Computed values

Q: What does rev-vdW-DF2 give for NbRh (P2/m)?
A: The density of electronic states g(E) within roughly 0.4 eV on either side of the Fermi level is 0.960 states/eV per atom.

Task: estimate the OFR2 result for the Mg-Hf-Zr-Rh compound Mg₂HfZrRh₄ (P4/mmm).
Answer: density of electronic states g(E) within roughly 0.4 eV on either side of the Fermi level 0.312 states/eV per atom

Task: estimate the DFT (PBEsol) result for a La atom occupying a Nb lattice site in B1 niobium carbide (on 1 of 27 sublattice sites).
Answer: density of electronic states g(E) within roughly 0.4 eV on either side of the Fermi level 0.371 states/eV per atom

Task: estimate the vdW-DF-cx result for a Zr atom occupying a La lattice site in La-Ru-Ni compound La₂RuNi₃ (R-3m) (on 1 of 8 sublattice sites).
Answer: density of electronic states g(E) within roughly 0.4 eV on either side of the Fermi level 0.840 states/eV per atom

Task: estimate the SCAN result for neutral antisite Rh on the Au sublattice (next to 5 Au and 5 Hf) in Hf-Rh-Au compound Hf₂RhAu₃ (P4mm) (periodic cell with 24 atoms).
Answer: density of electronic states g(E) within roughly 0.4 eV on either side of the Fermi level 0.359 states/eV per atom

Task: estimate the r2SCAN meta-GGA result for a Sb atom occupying a Si lattice site (site 2 of 5) in tungsten molybdenum silicide (W₃Mo₂Si₁₀) (I4/mmm) (doped with 5% antimony).
Answer: density of electronic states g(E) within roughly 0.4 eV on either side of the Fermi level 0.141 states/eV per atom

Task: estimate the r2SCAN meta-GGA result for a P atom occupying a Te lattice site in hafnium telluride (Hf₅Te₄) (I4/m) (on 1 of 12 sublattice sites).
Answer: density of electronic states g(E) within roughly 0.4 eV on either side of the Fermi level 0.578 states/eV per atom

Q: What does mBEEF give for a neutral Ir-on-Cu antisite in Mg2IrCu3 (R-3m) (24-atom cell)?
A: The density of electronic states g(E) within roughly 0.4 eV on either side of the Fermi level is 0.466 states/eV per atom.